{"compound": "aluminum sulfide", "space_group": "Cm, monoclinic", "method": "DFT (r2SCAN)", "cell volume per atom [Å³/atom]": 21.8}
{"compound": "sodium hexafluorovanadate(III)", "space_group": "P2₁/c, monoclinic", "system": "Hg(Na) (7-fold site), 8.33% Hg doping", "method": "PBEsol+DMFT", "largest screened d-shell local moment in the paramagnetic phase [Bohr magnetons]": 1.960, "largest equal-time local magnetic moment of any d shell [Bohr magnetons]": 2.096}
{"compound": "LaCuNiGe₂", "space_group": "P4/nmm, tetragonal", "method": "DFT (r2SCAN)", "cell volume per atom [Å³/atom]": 17.5}
{"compound": "InGa₂P₂Sb", "space_group": "Imm2, orthorhombic", "method": "DFT (r2SCAN)", "cell length a [Å]": 4.088, "lattice constant b [Å]": 4.127, "c-axis lattice parameter [Å]": 17.57, "density [g cm⁻³]": 4.908, "nearest-neighbor distance averaged over all atoms [Å]": 2.470, "shortest interatomic contact [Å]": 2.413}
{"compound": "InAl5P4Sb2", "space_group": "P3m1", "system": "neutral In-on-P antisite (site 4 of 4), 48-atom cell", "method": "r²SCAN+SOC", "density of electronic states g(E) within roughly 0.4 eV on either side of the Fermi level [states/eV per atom]": 0.134}
{"compound": "Sn6S2SeTe3", "space_group": "C2/m", "method": "revPBE0", "remark": "doubtful", "calculated largest spacing between adjacent energy levels near the Fermi level [eV]": 0.772, "calculated HOMO-LUMO energy gap ΔEHL [eV]": 0.772}
{"compound": "V₃Ni₅", "space_group": "Pbam, orthorhombic", "system": "Zr(V) (next to 8 Ni and 4 V), 1 out of 12", "method": "DFT (r2SCAN)", "density of electronic states g(E) within roughly 0.4 eV on either side of the Fermi level [states/eV per atom]": 1.018}
{"compound": "Cd₂ZnSe₃", "system": "(110)-oriented film, approximately 8 Å in thickness, {21-30}-oriented with respect to the parent hexagonal axes", "method": "DFT-LDA", "electron affinity (EA) [eV]": 4.43}